{"compound": "RbBaInAs2", "space_group": "#12", "method": "r2SCAN+rVV10", "nearest-neighbour bond length d(In–As) [Å]": 2.66, "nearest-neighbour bond length d(Ba–As) [Å]": 3.20, "nearest-neighbour bond length d(Rb–As) [Å]": 3.38}
{"compound": "alpha-PdSn2", "method": "r²SCAN", "Pd 4d electron count per atom (filled states)": 9.3, "E_F-referenced center of mass of the occupied Pd 4d partial DOS [eV]": -3.76, "Sn 5s electron count per atom (filled states)": 1.5, "E_F-referenced center of mass of the occupied Sn 5s partial DOS [eV]": -7.32, "Sn 5p electron count per atom (filled states)": 2.5, "E_F-referenced center of mass of the occupied Sn 5p partial DOS [eV]": -3.68}